Simulation summary

| Crystal | Space group | Method | Result |
|---|---|---|---|
| MoIr5Ga4 | P4/mmm | r2SCAN | interband ε_2 at 3 eV 16; interband ε_2 at 5 eV 8.7 |
| AgGa8Al6 | P-3 | r2SCAN | interband ε_2 at 0.5 eV 263; interband ε_2 at 0.75 eV 118; interband ε_2 at 1 eV 81; interband ε_2 at 1.25 eV 50; interband ε_2 at 1.5 eV 36; interband ε_2 at 2 eV 27 |
| Ba2GeSbAs | P21/m | r²SCAN+rVV10 | interband ε_2 at 0.5 eV 18; interband ε_2 at 0.75 eV 13; interband ε_2 at 1 eV 9.5; interband ε_2 at 1.25 eV 7.1; interband ε_2 at 1.5 eV 5.3; interband ε_2 at 2 eV 7.4 |
| LaCo6Si6 | P6/mmm | r2SCAN | interband ε_2 at 0.5 eV 55; interband ε_2 at 0.75 eV 26; interband ε_2 at 1 eV 24; interband ε_2 at 1.25 eV 25; interband ε_2 at 1.5 eV 27; interband ε_2 at 2 eV 10 |
| La2MgCu4Al3 | P-4m2 | r2SCAN | interband ε_2 at 0.5 eV 97; interband ε_2 at 0.75 eV 53; interband ε_2 at 1 eV 35; interband ε_2 at 1.25 eV 27; interband ε_2 at 1.5 eV 18; interband ε_2 at 2 eV 12 |
| LaRh5P2 | Immm | r2SCAN | interband ε_2 at 0.5 eV 37; interband ε_2 at 0.75 eV 33; interband ε_2 at 1 eV 39; interband ε_2 at 1.25 eV 39; interband ε_2 at 1.5 eV 34; interband ε_2 at 2 eV 23 |
| Ti3Ru2Pd | P4/mmm | r2SCAN | interband ε_2 at 3 eV 27; interband ε_2 at 5 eV 12 |
| CaY4Cu5 | P4/mmm | r2SCAN | interband ε_2 at 0.5 eV 76; interband ε_2 at 0.75 eV 51; interband ε_2 at 1 eV 27; interband ε_2 at 1.25 eV 12; interband ε_2 at 1.5 eV 6.9; interband ε_2 at 2 eV 5.1 |
| La3Rh8Pt | R-3m | r2SCAN | interband ε_2 at 0.5 eV 73; interband ε_2 at 0.75 eV 49; interband ε_2 at 1 eV 47; interband ε_2 at 1.25 eV 46; interband ε_2 at 1.5 eV 46; interband ε_2 at 2 eV 27 |
| Sc4PdGa2Al | R-3m | r2SCAN | interband ε_2 at 0.5 eV 41; interband ε_2 at 0.75 eV 28; interband ε_2 at 1 eV 28; interband ε_2 at 1.25 eV 23; interband ε_2 at 1.5 eV 23; interband ε_2 at 2 eV 18 |
| PdTeSe | P21/m | r2SCAN | interband ε_2 at 3 eV 7.9; interband ε_2 at 5 eV 2.8 |
| Sc4NiRh2Ag | R-3m | r2SCAN | interband ε_2 at 3 eV 9.0; interband ε_2 at 5 eV 11 |
| Hf2TaIr | P4/mmm | r2SCAN | interband ε_2 at 3 eV 13; interband ε_2 at 5 eV 13 |
| Ta2Nb3C4 | C2/m | r2SCAN | interband ε_2 at 0.5 eV 55; interband ε_2 at 0.75 eV 57; interband ε_2 at 1 eV 41; interband ε_2 at 1.25 eV 30; interband ε_2 at 1.5 eV 26; interband ε_2 at 2 eV 22 |
| ZrCuZn | P-6m2 | r2SCAN | interband ε_2 at 3 eV 10; interband ε_2 at 5 eV 8.6 |
| SrRhGe2 | Cmcm | r2SCAN | interband ε_2 at 0.5 eV 41; interband ε_2 at 0.75 eV 36; interband ε_2 at 1 eV 33; interband ε_2 at 1.25 eV 23; interband ε_2 at 1.5 eV 16; interband ε_2 at 2 eV 11 |
| ThCu3Al2 | Cmmm | r2SCAN | interband ε_2 at 0.5 eV 55; interband ε_2 at 0.75 eV 38; interband ε_2 at 1 eV 34; interband ε_2 at 1.25 eV 31; interband ε_2 at 1.5 eV 31; interband ε_2 at 2 eV 26 |
| ScNbGa | P4/nmm | r2SCAN | interband ε_2 at 3 eV 14; interband ε_2 at 5 eV 7.4 |
| La2Al7 | P-3m1 | r2SCAN | interband ε_2 at 3 eV 18; interband ε_2 at 5 eV 5.6 |
| Ba2Ag5Ga3 | P-4m2 | r2SCAN | interband ε_2 at 3 eV 5.7; interband ε_2 at 5 eV 5.2 |
| CaPdPtIn2 | P4/nmm | r2SCAN | interband ε_2 at 3 eV 6.4; interband ε_2 at 5 eV 5.0 |
| SrAu4Te | F-43m | r2SCAN | interband ε_2 at 0.5 eV 11; interband ε_2 at 0.75 eV 13; interband ε_2 at 1 eV 18; interband ε_2 at 1.25 eV 18; interband ε_2 at 1.5 eV 17; interband ε_2 at 2 eV 30 |
| Ag2AuGeSe4 | I-4 | r²SCAN+rVV10 | interband ε_2 at 0.5 eV 15; interband ε_2 at 0.75 eV 14; interband ε_2 at 1 eV 6.1; interband ε_2 at 1.25 eV 3.2; interband ε_2 at 1.5 eV 2.2; interband ε_2 at 2 eV 4.7 |
| Cu2CoGa | P4/mmm | r2SCAN | interband ε_2 at 0.5 eV 21; interband ε_2 at 0.75 eV 15; interband ε_2 at 1 eV 17; interband ε_2 at 1.25 eV 16; interband ε_2 at 1.5 eV 18; interband ε_2 at 2 eV 19 |
| Y2RhSi3 | P6/mmm | r2SCAN | interband ε_2 at 0.5 eV 29; interband ε_2 at 0.75 eV 19; interband ε_2 at 1 eV 19; interband ε_2 at 1.25 eV 19; interband ε_2 at 1.5 eV 16; interband ε_2 at 2 eV 22 |
| ZnIn9Bi2 | P4/mmm | r2SCAN | interband ε_2 at 3 eV 7.2; interband ε_2 at 5 eV 2.0 |
| BaNiHfS3 | Cmcm | r2SCAN | interband ε_2 at 0.5 eV 3.4; interband ε_2 at 0.75 eV 3.4; interband ε_2 at 1 eV 4.8; interband ε_2 at 1.25 eV 4.7; interband ε_2 at 1.5 eV 4.0; interband ε_2 at 2 eV 11 |
| YNi4Ga | Cmmm | r2SCAN | interband ε_2 at 3 eV 9.5; interband ε_2 at 5 eV 6.1 |
| Mg3Ni2Ga3 | Cmcm | r2SCAN | interband ε_2 at 0.5 eV 83; interband ε_2 at 0.75 eV 64; interband ε_2 at 1 eV 39; interband ε_2 at 1.25 eV 28; interband ε_2 at 1.5 eV 22; interband ε_2 at 2 eV 14 |
| Sc3Pd2CuAl3 | P-62m | r2SCAN | interband ε_2 at 0.5 eV 25; interband ε_2 at 0.75 eV 24; interband ε_2 at 1 eV 36; interband ε_2 at 1.25 eV 34; interband ε_2 at 1.5 eV 30; interband ε_2 at 2 eV 25 |
| Sc4PdPt5 | C2/m | r2SCAN | interband ε_2 at 0.5 eV 82; interband ε_2 at 0.75 eV 53; interband ε_2 at 1 eV 35; interband ε_2 at 1.25 eV 23; interband ε_2 at 1.5 eV 21; interband ε_2 at 2 eV 20 |
| Pd9Si2Sb | P4/mmm | r2SCAN | interband ε_2 at 0.5 eV 30; interband ε_2 at 0.75 eV 24; interband ε_2 at 1 eV 26; interband ε_2 at 1.25 eV 41; interband ε_2 at 1.5 eV 52; interband ε_2 at 2 eV 35 |